DFT results

Task: estimate the LDA result for Ag substituting for Ni (AgNi) (site 3 of 5) in Ni12ZnSb3 in P4/mmm (4.17% Ag doping).
Answer: density of states N(E) averaged over approximately EF ± 0.4 eV 0.791 states/eV per atom

Task: estimate the PET-OMAD-S (machine-learned potential) result for BeNa2SnSe4 in I-42m.
Answer: formation energy -0.7 eV atom⁻¹

Task: estimate the GGA-PBEsol result for the (110) surface of Cs2ThH2S4 in P-1 (6.5 Å film).
Answer: ionization potential 4.8 eV

Task: estimate the r²SCAN result for S substituting for O (SO) (site 4 of 6) in RbMnO2 in P-1 (1 of 12 replaced) (remark: not the ground state).
Answer: lattice constant a 6.681 angstrom, b 7.991 angstrom, c lattice constant 8.584 angstrom, mean dopant–neighbour distance over the 2 closest atoms 2.310 angstrom and per-atom volume change ΔV/V0 5.817 %

Task: estimate the optB88-vdW result for Pt2Ag in P-3m1.
Answer: density of states N(E) averaged over approximately EF ± 0.2 eV 1.016 states/eV per atom and Fermi velocity averaged over the Fermi surface 4.494 10⁵ m/s

Task: estimate the GGA-PBEsol result for the (110) Pd2Au3CuSn6 surface in C2/m (12.3-Å-thick slab).
Answer: density of states N(E) averaged over approximately EF ± 0.2 eV 0.457 states/eV per atom

Task: estimate the r²SCAN result for F substituting for O (FO) in barium ruthenium trioxide (BaRuO3) in P63mc (5.56% F doping) (remark: doubtful: the cells may differ in a second way, such as a distortion that only some of them made, so their differences needn't come from the stated change).
Answer: density of states N(E) averaged over approximately EF ± 0.4 eV 0.511 states/eV per atom

Task: estimate the GGA-PBEsol result for the (101) surface of FeSn4 in P4/mcc (4.2 Å film).
Answer: density of states N(E) averaged over approximately EF ± 0.2 eV 0.662 states/eV per atom, degree of spin polarisation around EF -34.72 % and highest spin moment of any atom 1.735 Bohr magnetons